Simulation summary

Within r2SCAN+rVV10, the reaction Te-O + HF → Te-F + H-O of one molecule with one Te-O bond in a-TeO2 (at one 1.84 Å bond picked for a low transition state and for a low product, with the attacked Te bonded to 3 O, and the leaving O to 1 Te, in the product) (remark: a learned potential made the glass; the molecule splits at another bond first; the attacked bond doesn't fully break) is found to have a d(Te–O) between the attacked and leaving atoms of 2.04 Å, a Te···F separation of the attacked centre and the guest molecule's F of 2.10 Å, a d(F_molecule–H_transferred) of 3.53 Å and a r(leaving O···transferred H) of 0.97 Å.